First-principles data

* amorphous Ga-Zn oxide (Ga:Zn = 1:1), O atom (bonded to 1 Ga and 2 Zn; 2.54 Å from the defect) at interstitial H (charge -1; as H on metal; nearest metals Zn at 1.7 Å, Zn at 1.8 Å, Zn at 2.3 Å, Zn at 2.4 Å and Zn at 2.7 Å): LAK on r²SCAN geometries (remark: such values missed their lab check; a learned potential made the glass; usually not the lowest form at this charge; includes a lasting rearrangement of the glass) quadrupole coupling C_Q of ¹⁷O -4.30 MHz
* amorphous 2:1:3 indium-gallium-zinc oxide, O atom (bonded to 3 In and 1 Zn; to 3 In without the defect; 3.62 Å from the defect) at an O vacancy holding two H (charge +2; as one H on metal and a hydroxyl; the missing O was bonded to 2 In and 2 Zn; nearest metals In at 2.1 Å, In at 2.2 Å, Zn at 2.6 Å, Zn at 3.1 Å and Zn at 3.2 Å): HSE06 on r²SCAN geometries (remark: such values missed their lab check; a learned potential made the glass) quadrupole coupling C_Q of ¹⁷O 1.17 MHz
* amorphous In-Zn oxide (In:Zn = 2:1), O atom (bonded to 2 In and 1 Zn; 2.77 Å from the defect) at an O vacancy (charge +2; the missing O was bonded to 3 In and 1 Zn; nearest metals In at 2.3 Å, Zn at 2.4 Å, In at 2.7 Å, In at 2.8 Å and In at 3.0 Å): DFT-r2SCAN (remark: such values missed their lab check; a learned potential made the glass; includes a lasting rearrangement of the glass) quadrupole coupling C_Q of ¹⁷O 3.38 MHz, field-gradient asymmetry η 0.55
* amorphous 3:2:1 indium-gallium-zinc oxide, O atom (bonded to 3 In and 1 Ga; to 2 In and 1 Ga without the defect; 3.63 Å from the defect) at interstitial H (charge -1; as H on metal; nearest metals In at 1.8 Å, In at 2.2 Å, Zn at 2.8 Å, In at 3.2 Å and Ga at 3.4 Å): HSE06 on r²SCAN geometries (remark: such values missed their lab check; a learned potential made the glass; usually not the lowest form at this charge) quadrupole coupling C_Q of ¹⁷O -3.45 MHz
* amorphous In-Ga-Zn oxide (In:Ga:Zn = 2:1:2), O atom (bonded to 1 In, 1 Ga and 1 Zn at 1.84 to 2.05 Å), defect-free, quenched sample 5: LAK on r²SCAN geometries (remark: such values missed their lab check; a learned potential made the glass) quadrupole coupling C_Q of ¹⁷O 5.05 MHz
* low-density amorphous InGaZnO4 (5.24 g/cm³), O atom (bonded to 2 In and 1 Zn; 3.72 Å from the defect) at interstitial H (charge +1; as a hydroxyl; nearest metals Zn at 2.5 Å, Zn at 2.6 Å, Ga at 3.3 Å, Zn at 3.4 Å and In at 3.4 Å): LAK on r²SCAN geometries (remark: such values missed their lab check; a learned potential made the glass; includes a lasting rearrangement of the glass; the sign means little, as η is near 1) quadrupole coupling C_Q of ¹⁷O 4.75 MHz
* amorphous In-Ga oxide (In:Ga = 3:1), O atom (bonded to 2 In and 1 Ga; 3.67 Å from the defect) at an O vacancy holding one H (charge -1; as H on metal; the missing O was bonded to 3 In and 1 Ga; nearest metals In at 1.9 Å, In at 2.0 Å, Ga at 2.1 Å, In at 2.7 Å and Ga at 3.7 Å): LAK on r²SCAN geometries (remark: such values missed their lab check; a learned potential made the glass; it may ionize in a larger cell; metals trap two of the electrons, and in HSE06 such forms are almost never as stable as charge +1) quadrupole coupling C_Q of ¹⁷O 3.03 MHz
* amorphous InGaO_x (In/Ga = 1/5), O atom (bonded to 1 In and 2 Ga; 3.69 Å from the defect) at an O vacancy (charge +2; the missing O was bonded to 1 In and 2 Ga; nearest metals Ga at 2.1 Å, In at 2.3 Å, Ga at 3.1 Å, Ga at 3.5 Å and In at 3.6 Å): LAK on r²SCAN geometries (remark: such values missed their lab check; a learned potential made the glass) quadrupole coupling C_Q of ¹⁷O 5.64 MHz
* amorphous GaZnO_x (Ga/Zn = 2/1), O atom (bonded to 1 Ga and 2 Zn; to 1 Ga and 3 Zn without the defect; 3.80 Å from the defect) at interstitial H (charge +1; as a hydroxyl; nearest metals Ga at 2.2 Å, Ga at 2.4 Å, Ga at 2.6 Å, Ga at 3.1 Å and Zn at 3.3 Å): LAK on r²SCAN geometries (remark: such values missed their lab check; a learned potential made the glass) quadrupole coupling C_Q of ¹⁷O 4.43 MHz
* amorphous 1:2:1 indium-gallium-zinc oxide, O atom (bonded to 2 Ga and 2 Zn; 2.56 Å from the defect) at interstitial H (charge -1; as a hydroxyl; nearest metals Ga at 2.2 Å, Zn at 2.4 Å, Zn at 2.5 Å, Ga at 2.5 Å and Zn at 2.6 Å): HSE06 on r²SCAN geometries (remark: such values missed their lab check; a learned potential made the glass; metals trap two of the electrons, and in HSE06 such forms are almost never as stable as charge +1; includes a lasting rearrangement of the glass) quadrupole coupling C_Q of ¹⁷O 1.99 MHz
* amorphous In-Ga-Zn oxide (In:Ga:Zn = 3:1:1), O atom (bonded to 1 In and 2 Ga; 2.43 Å from the defect) at an O vacancy (charge +2; the missing O was bonded to 1 In, 1 Ga and 1 Zn; nearest metals In at 2.1 Å, Ga at 2.1 Å, Zn at 2.4 Å, In at 3.2 Å and Ga at 3.3 Å): DFT-r2SCAN (remark: such values missed their lab check; a learned potential made the glass) quadrupole coupling C_Q of ¹⁷O 5.61 MHz, field-gradient asymmetry η 0.53
* amorphous Ga2O3, O atom (bonded to 4 Ga at 1.92 to 2.09 Å), quenched structure 5, no defects: LAK on r²SCAN geometries (remark: such values missed their lab check; a learned potential made the glass) quadrupole coupling C_Q of ¹⁷O -1.25 MHz
* amorphous In-Ga oxide (In:Ga = 1:2), O atom (bonded to 1 In and 2 Ga; 3.08 Å from the defect) at an O vacancy holding two H (charge 0; as two H on metals; the missing O was bonded to 1 In and 2 Ga; nearest metals Ga at 2.0 Å, Ga at 2.2 Å, In at 2.3 Å, Ga at 2.8 Å and Ga at 3.5 Å): LAK on r²SCAN geometries (remark: such values missed their lab check; a learned potential made the glass; the sign means little, as η is near 1) quadrupole coupling C_Q of ¹⁷O 2.06 MHz
* amorphous 2:3:1 indium-gallium-zinc oxide, O atom (bonded to 2 In and 1 Ga; 3.58 Å from the defect) at an O vacancy (charge +2; the missing O was bonded to 1 In, 1 Ga and 1 Zn; nearest metals Zn at 1.7 Å, Ga at 1.9 Å, In at 2.3 Å, Ga at 3.5 Å and Ga at 3.8 Å): LAK on r²SCAN geometries (remark: such values missed their lab check; a learned potential made the glass) quadrupole coupling C_Q of ¹⁷O 5.99 MHz
* amorphous InGaO_x (In/Ga = 1/1), O atom (bonded to 1 In and 2 Ga at 1.89 to 2.11 Å), quenched structure 8, no defects: r²SCAN with semicore states (remark: such values missed their lab check; a learned potential made the glass) quadrupole coupling C_Q of ¹⁷O -2.91 MHz
* amorphous GaZnO_x (Ga/Zn = 1/2), O atom (bonded to 4 Zn; to 1 Ga and 3 Zn without the defect; 3.96 Å from the defect) at interstitial H (charge -1; as a hydroxyl; nearest metals Ga at 2.3 Å, Ga at 2.5 Å, Ga at 2.5 Å, Zn at 3.0 Å and Zn at 3.5 Å): LAK on r²SCAN geometries (remark: such values missed their lab check; a learned potential made the glass; metals trap two of the electrons, and in HSE06 such forms are almost never as stable as charge +1) quadrupole coupling C_Q of ¹⁷O -0.79 MHz
* amorphous 1:1:4 indium-gallium-zinc oxide, O atom (bonded to 2 In and 2 Zn; 2.58 Å from the defect) at an O vacancy holding one H (charge +1; as H on metal; the missing O was bonded to 1 In and 2 Zn; nearest metals Zn at 1.7 Å, Zn at 1.7 Å, Zn at 2.8 Å, In at 3.0 Å and In at 3.3 Å): DFT-r2SCAN (remark: such values missed their lab check; a learned potential made the glass; includes a lasting rearrangement of the glass) quadrupole coupling C_Q of ¹⁷O 2.09 MHz, field-gradient asymmetry η 0.83
* amorphous InZnO_x (In/Zn = 1/2), O atom (bonded to 1 In and 3 Zn at 1.95 to 2.18 Å), quenched structure 5, no defects: LAK on r²SCAN geometries (remark: such values missed their lab check; a learned potential made the glass) quadrupole coupling C_Q of ¹⁷O 1.99 MHz
* amorphous Ga-Zn oxide (Ga:Zn = 1:5), O atom (bonded to 1 Ga and 3 Zn; 3.14 Å from the defect) at an O vacancy (charge 0; the missing O was bonded to 4 Zn; nearest metals Zn at 1.6 Å, Zn at 1.7 Å, Zn at 1.9 Å, Zn at 2.4 Å and Zn at 3.1 Å): HSE06 on r²SCAN geometries (remark: such values missed their lab check; a learned potential made the glass) quadrupole coupling C_Q of ¹⁷O 2.73 MHz
* amorphous In-Ga-Zn oxide (In:Ga:Zn = 1:3:6), O atom (bonded to 1 In and 3 Zn; 2.94 Å from the defect) at interstitial H (charge -1; as H on metal; nearest metals In at 1.8 Å, Zn at 1.9 Å, Zn at 2.5 Å, Zn at 3.0 Å and Zn at 3.0 Å): DFT-r2SCAN (remark: such values missed their lab check; a learned potential made the glass; usually not the lowest form at this charge) quadrupole coupling C_Q of ¹⁷O 1.98 MHz, field-gradient asymmetry η 0.85
* amorphous 5:1:6 indium-gallium-zinc oxide, O atom (neighbours Zn at 1.97 Å (which has 4 O), In at 2.20 Å (3 O), In at 2.23 Å (6 O), In at 2.41 Å (6 O); 2.62 Å from the defect) at an O vacancy (charge 0; the missing O was bonded to 1 In and 2 Zn; nearest metals In at 1.3 Å, Zn at 1.7 Å, Zn at 2.7 Å, Zn at 2.8 Å and Zn at 3.2 Å): LAK on r²SCAN geometries (remark: such values missed their lab check; a learned potential made the glass; includes a lasting rearrangement of the glass; the sign means little, as η is near 1) quadrupole coupling C_Q of ¹⁷O -0.77 MHz, field-gradient asymmetry η 0.87
* amorphous 10:1:1 indium-gallium-zinc oxide, O atom (bonded to 1 In and 3 Zn; 3.56 Å from the defect) at interstitial H (charge -1; as a hydroxyl; nearest metals Ga at 2.4 Å, In at 2.6 Å, In at 2.7 Å, In at 2.7 Å and In at 3.2 Å): HSE06 on r²SCAN geometries (remark: such values missed their lab check; a learned potential made the glass; metals trap two of the electrons, and in HSE06 such forms are almost never as stable as charge +1; includes a lasting rearrangement of the glass) quadrupole coupling C_Q of ¹⁷O 2.13 MHz
* amorphous GaZnO_x (Ga/Zn = 5/1), O atom (bonded to 2 Ga and 2 Zn; to 2 Ga and 1 Zn without the defect; 2.91 Å from the defect) at interstitial H (charge -1; as H on metal; nearest metals Ga at 1.7 Å, Zn at 1.7 Å, Ga at 3.0 Å, Ga at 3.1 Å and Ga at 3.2 Å): DFT-r2SCAN (remark: such values missed their lab check; a learned potential made the glass; usually not the lowest form at this charge; includes a lasting rearrangement of the glass) quadrupole coupling C_Q of ¹⁷O -3.73 MHz, field-gradient asymmetry η 0.67
* amorphous InZnO_x (In/Zn = 1/1), O atom (bonded to 1 In and 2 Zn at 1.88 to 2.09 Å), quenched structure 7, no defects: r²SCAN with semicore states (remark: such values missed their lab check; a learned potential made the glass) quadrupole coupling C_Q of ¹⁷O 1.99 MHz
* amorphous In-Ga-Zn oxide (In:Ga:Zn = 1:1:2), O atom (bonded to 1 In, 1 Ga and 1 Zn; 3.62 Å from the defect) at an O vacancy with one H 3.1 Å away (charge -1; as H on metal; the missing O was bonded to 2 Ga and 1 Zn; the metals nearest to the vacant site are In at 1.8 Å, Zn at 2.1 Å, Ga at 2.7 Å, In at 3.0 Å and Ga at 3.1 Å): DFT-r2SCAN (remark: such values missed their lab check; a learned potential made the glass; it may ionize in a larger cell; metals trap two of the electrons, and in HSE06 such forms are almost never as stable as charge +1) quadrupole coupling C_Q of ¹⁷O 4.58 MHz, field-gradient asymmetry η 0.18
* amorphous 1:4:1 indium-gallium-zinc oxide, O atom (bonded to 1 In and 2 Ga; 2.76 Å from the defect) at interstitial H (charge -1; as H on metal; nearest metals Zn at 1.6 Å, Ga at 1.8 Å, Ga at 2.4 Å, Ga at 2.8 Å and Ga at 2.9 Å): LAK on r²SCAN geometries (remark: such values missed their lab check; a learned potential made the glass; usually not the lowest form at this charge; includes a lasting rearrangement of the glass) quadrupole coupling C_Q of ¹⁷O 4.94 MHz
* amorphous 3:1:2 indium-gallium-zinc oxide, O atom (bonded to 2 In and 2 Ga; 3.86 Å from the defect) at an O vacancy (charge +2; the missing O was bonded to 4 In; nearest metals In at 2.3 Å, In at 2.4 Å, In at 2.5 Å, In at 2.6 Å and Ga at 3.5 Å): DFT-r2SCAN (remark: such values missed their lab check; a learned potential made the glass) quadrupole coupling C_Q of ¹⁷O 3.86 MHz, field-gradient asymmetry η 0.50
* amorphous InZnO_x (In/Zn = 1/5), O atom (bonded to 4 Zn; 3.29 Å from the defect) at an O vacancy with one H 3.5 Å away (charge -1; as H on metal; the missing O was bonded to 1 In and 3 Zn; the metals nearest to the vacant site are In at 1.6 Å, Zn at 1.9 Å, Zn at 2.6 Å, Zn at 2.6 Å and Zn at 3.0 Å): LAK on r²SCAN geometries (remark: such values missed their lab check; a learned potential made the glass; metals trap two of the electrons, and in HSE06 such forms are almost never as stable as charge +1; includes a lasting rearrangement of the glass) quadrupole coupling C_Q of ¹⁷O 1.37 MHz
* amorphous 4:2:3 indium-gallium-zinc oxide, O atom (bonded to 1 In, 1 Ga and 2 Zn; 3.27 Å from the defect) at an O vacancy (charge +2; the missing O was bonded to 1 In, 1 Ga and 1 Zn; nearest metals In at 2.3 Å, Zn at 2.7 Å, Zn at 2.7 Å, Ga at 3.2 Å and Ga at 3.4 Å): DFT-r2SCAN (remark: such values missed their lab check; a learned potential made the glass; includes a lasting rearrangement of the glass) quadrupole coupling C_Q of ¹⁷O 1.44 MHz, field-gradient asymmetry η 0.36
* amorphous In2O3, O atom (bonded to 4 In; 3.44 Å from the defect) at an O vacancy holding two H (charge 0; as two H on metals; the missing O was bonded to 3 In; nearest metals In at 2.2 Å, In at 2.3 Å, In at 2.4 Å, In at 3.2 Å and In at 3.2 Å): LAK on r²SCAN geometries (remark: such values missed their lab check; a learned potential made the glass) quadrupole coupling C_Q of ¹⁷O -2.27 MHz